{"compound": "Ti₂InSb₃", "space_group": "P-4m2, #115", "method": "r2SCAN meta-GGA", "ρλ product along the least favorable axis [×10⁻¹⁶ Ω m²]": 83.2}
{"compound": "Hf3In4", "space_group": "P4/mbm", "method": "r2SCAN meta-GGA", "modulus of rigidity (G) [GPa]": 41.1, "Young's modulus E [GPa]": 107, "Poisson's ratio ν": 0.30, "theoretical density [g/cm^3]": 10.2, "hydrostatic bulk modulus [GPa]": 86.7, "universal anisotropy index A^U": 0.42}
{"compound": "ferroelectric strontium bismuth niobate", "method": "r2SCAN meta-GGA", "effective mass of electrons [m_e]": 0.98}
{"compound": "KBePaS4", "space_group": "P21/m", "method": "r2SCAN meta-GGA", "computed Eg^dir [eV]": 1.21, "bandgap calculated with spin–orbit coupling (SOC) [eV]": 1.01}
{"compound": "Rb₂KVCl₆", "space_group": "C2/m, #12", "method": "r2SCAN+U+rVV10 shifted to the HSE06 gap", "refractive index n (λ → ∞)": 1.67, "electronic contribution to the dielectric constant": 2.77, "RI at 589 nm": 1.69, "double refraction at long wavelengths": 0.009, "birefringence at 589 nm": 0.009, "Abbe's number": 31}
{"compound": "Cs2SrNb6Cl18", "space_group": "R-3", "method": "r2SCAN+rVV10", "atomic volume [Å³ per atom]": 25.1}
{"compound": "ZrNiRuGa", "space_group": "F-43m", "method": "r2SCAN meta-GGA", "unscreened Drude plasma frequency ħω_p [eV]": 3.84, "energy of the lowest plasmon mode [eV]": 15.47, "opaque-surface solar absorptance α_sol [%]": 49, "luminous transmittance of a 10 nm thick film [%]": 23, "average interband dielectric loss factor ε″ over the 800–2500 nm band": 26}
{"compound": "dicesium pentasulfide", "space_group": "P2₁2₁2₁, #19", "method": "r2SCAN+rVV10", "bandgap pressure coefficient αP [meV/GPa]": -46.7, "computed volumetric deformation potential of the energy gap [eV]": 0.66, "computed aV (lowest direct gap) [eV]": 0.67, "hydrostatic bulk modulus [GPa]": 14.1}
{"compound": "Sc₂PtAuGe₂", "space_group": "P3m1, #156", "method": "r2SCAN meta-GGA", "ρλ product along the least favorable axis [×10⁻¹⁶ Ω m²]": 26.2}
{"compound": "C7H7NO5", "space_group": "P21/c", "method": "r2SCAN+rVV10 shifted to the HSE06 gap", "refractive index n (λ → ∞)": 1.66, "electronic contribution to the dielectric constant": 2.75, "RI at 589 nm": 1.68, "double refraction at long wavelengths": 0.133, "birefringence at 589 nm": 0.136, "Abbe's number": 36}
{"compound": "CaPd₂Au₃", "space_group": "P6/mmm, #191", "method": "r2SCAN meta-GGA", "unsigned quadrupole coupling constant (QCC) of Pd [MHz]": 85.2, "highest NQR transition frequency for Pd [MHz]": 25.6}
{"compound": "NaMg₂AlS₄", "space_group": "I-42m, #121", "method": "r2SCAN shifted to the HSE06 gap", "refractive index n (λ → ∞)": 1.97, "electronic contribution to the dielectric constant": 3.88, "RI at 589 nm": 2.03, "double refraction at long wavelengths": 0.002, "birefringence at 589 nm": 0.006, "Abbe's number": 24}
{"compound": "La₅PTe₄", "space_group": "I4/mmm, #139", "method": "r2SCAN+rVV10", "atomic volume [Å³ per atom]": 32.5}
{"compound": "Ti2Ta3Mo4", "space_group": "P-3m1", "method": "r2SCAN meta-GGA", "ρλ product along the least favorable axis [×10⁻¹⁶ Ω m²]": 8.35}
{"compound": "Y3BiO7", "space_group": "P-1", "method": "r2SCAN meta-GGA", "bandgap pressure coefficient αP [meV/GPa]": 23.9, "computed volumetric deformation potential of the energy gap [eV]": -3.60, "computed aV (lowest direct gap) [eV]": -3.60, "hydrostatic bulk modulus [GPa]": 150}
{"compound": "La₄Al₅Br₂", "space_group": "Cmmm, #65", "method": "r2SCAN meta-GGA", "Br 4p electron count per atom (filled states)": 5.3, "band center ε_4p − EF of occupied Br states [eV]": -5.26}